Calculations on Ba2ScInS5 (space group Cmc21) with r2SCAN+rVV10 yield a band gap pressure coefficient of -51.5 meV/GPa, a calculated dE_g/d ln V of 2.42 eV, a calculated change in the smallest direct energy gap per unit volumetric strain of 1.07 eV and a bulk modulus of elasticity of 47.0 GPa.